Computed values

Compound  System  Theory  Remark  Position of the +1/-1 charge transition level relative to the valence-band maximum of 4H-SiC [eV]
H interstitial near the SiO2/4H-SiC(11-20) interface  1.5 Å from interface 1 inside 4H-SiC, 1 C + 1 Si bonds in charge state +1, 2 Si bonds in charge state -1  TASK  one site in one model; the same calculation in HSE06 missed its lab check  1.68